Calculated properties

Task: estimate the DD-PBE0 on HSE06 geometries result for gold incorporated on the aluminum sublattice (AuAl) in alpha-alumina (charge -1, spin 1/2, about C1 symmetry, nucleus: O with 3 Al at 1.82 to 1.95 Å and 1 Au at 2.28 Å, 2.28 Å from the atom with the most spin).
Answer: Fermi contact hyperfine coupling a<sub>iso</sub> of ¹⁷O -50.3 MHz, anisotropic part b of the ¹⁷O hyperfine interaction (A∥ = a<sub>iso</sub> + 2b) -16.2 MHz, ¹⁷O NQCC 2.03 MHz and local spin population from Voronoi analysis 0.091 electrons

Q: What does HSE06 give for Sc on Hf's site next to W on Hf's site in monoclinic HfO2 (P21/c) (charge -1, spin 1, about C1 symmetry, nucleus: O with 2 Hf at 2.04 to 2.10 Å and 1 W at 2.06 Å, 2.06 Å from the atom with the most spin)?
A: The Fermi contact hyperfine coupling a<sub>iso</sub> of ¹⁷O is 2.31 MHz, the anisotropic part b of the ¹⁷O hyperfine interaction (A∥ = a<sub>iso</sub> + 2b) is -2.99 MHz, the ¹⁷O NQCC is -2.89 MHz, the η<sub>Q</sub> is 0.37, the local spin population from Voronoi analysis is 0.084 electrons and the PAW-sphere s spin population of the atom is -0.001 electrons.